First-principles data

- TiVO$_3$ (space group R$\bar{3}$, #148): PBEsol+U highest polar longitudinal frequency 675 cm-1
- Ti$_8$GeSi$_7$ (space group P$\bar{1}$, #2), absolute temperature 300 K: DFT-r2SCAN (remark: metallic, and in good metals electrons carry most of the heat; the lattice part leaves out scattering by electrons, so may be too high) lattice thermal conductivity within one 100 nm grain (a) 8.4 W/(m K), lattice thermal conductivity within one 100 nm grain (b) 8.1 W/(m K), lattice thermal conductivity within one 100 nm grain (c) 9.0 W/(m K)
- LaPt$_5$ (space group P6/mmm, #191): DFT-r2SCAN electron phonon coupling lambda 0.45, three lowest branches share of lambda 30 %, superconducting temperature 0.41 K, superconducting temperature anisotropic 0.55 K, superconducting temperature by McMillan's formula 0.46 K, superconducting temperature by Allen and Dynes formula 0.47 K
- Zr$_2$ON$_2$ (space group P1, #1), hole carriers: HSE06 with spin–orbit coupling Seebeck coefficient at 900 K (doping 1e+18 per cm³) 718 μV/K, Seebeck coefficient at 900 K (doping 1e+19 per cm³) 520 μV/K, Seebeck coefficient at 900 K (doping 1e+20 per cm³) 322 μV/K, Seebeck coefficient at 900 K (doping 1e+21 per cm³) 127 μV/K